Task: estimate the RPBE on r2SCAN geometries result for Hf dissolved in niobium trialuminide [I4/mmm, tetragonal] (chemical potentials bounded by the elemental phases or spontaneous vacancy formation, competing compounds not considered) (remark: the same calculation in r2SCAN missed its lab check; this route is in doubt).
Answer: equilibrium E$_{a}$ for Al-vacancy-assisted diffusion from the ground-state site, Nb-rich 2.51 eV and Al-rich equilibrium activation enthalpy of diffusion via V_Al, with its most stable site as the zero of energy 5.26 eV